First-principles data

We ran r²SCAN on trigonal Mn2Pd3S6 [P-3m1, no. 164] and found that its theoretical band-gap energy is 0.63 eV.

When rhombohedral MoS6V2 [R-3m, no. 166] is calculated with r2SCAN+rVV10, the theoretical band-gap energy is 0.00 eV.

We ran HSEsol on cubic CsGe6K6NaSi2 [Pa-3, no. 205] and found that its theoretical band-gap energy is 2.16 eV.

When tetragonal O5Sr3V [I4/mcm, no. 140] is calculated with HSE, the theoretical band-gap energy is 1.45 eV.

When tetragonal CaCu2O2 [I41/amd, no. 141] is calculated with HSE, the theoretical band-gap energy is 2.75 eV.

We ran HSE on La4Ti5TcO18 [P-3] and found that its theoretical band-gap energy is 2.42 eV.

When Ag2O [Fd-3m] is calculated with HSE, the theoretical band-gap energy is 2.15 eV. Experimentally, Ag2O (Pn-3m) has a band gap of 1.2 eV.

We ran r²SCAN on Li3WO4(OH) [P63mc] and found that its theoretical band-gap energy is 5.04 eV.

We ran HSE on KScTe2 [R-3m] and found that its theoretical band-gap energy is 1.56 eV.

We ran r2SCAN+rVV10 on Y2Ag3Sb3 [R3c] and found that its theoretical band-gap energy is 0.00 eV.

We ran r²SCAN on orthorhombic AuSn2 [Cmce, no. 64] (spin polarisation off) and found that its theoretical band-gap energy is 0.00 eV. Experiment gives AuSn2 (Pbca) a band gap of 0 eV (a metal, no gap).

When BiScIrO6 [P321] is calculated with r2SCAN+rVV10 (remark: without spin-orbit coupling), the theoretical band-gap energy is 0.17 eV.

We ran r²SCAN on orthorhombic MnMoN2 [Pbcm, no. 57] and found that its theoretical band-gap energy is 0.61 eV.

When BaMg2Te3 [Cmcm] is calculated with r²SCAN, the theoretical band-gap energy is 1.90 eV.

We ran HSE on tetragonal B2BeCN4 [I-42m, no. 121] and found that its theoretical band-gap energy is 5.58 eV.

When LiBe4P3 [I4mm] is calculated with HSE, the theoretical band-gap energy is 1.12 eV.

When trigonal Ir2O6Y [P-31m, no. 162] is calculated with HSE, the theoretical band-gap energy is 0.81 eV.

We ran r2SCANh on monoclinic GaO8TaTi2 [P21/m, no. 11] and found that its theoretical band-gap energy is 3.33 eV.

We ran r2SCAN+rVV10 on triclinic GaS5SnTa [P1, no. 1] (spin polarisation off) and found that its theoretical band-gap energy is 0.00 eV.

When tetragonal CrO4W [I41md, no. 109] is calculated with HSE, the theoretical band-gap energy is 1.21 eV.

When trigonal In4N5Sc [P3m1, no. 156] is calculated with r²SCAN, the theoretical band-gap energy is 0.00 eV.

We ran HSE on triclinic CuSO4·5H2O [P-1, no. 2] and found that its theoretical band-gap energy is 4.58 eV.

We ran HSE on cubic BaNbO6SrY [F-43m, no. 216] and found that its theoretical band-gap energy is 4.51 eV.

We ran HSEsol on trigonal CuFe2RbSe4 [P31, no. 144] and found that its theoretical band-gap energy is 1.63 eV.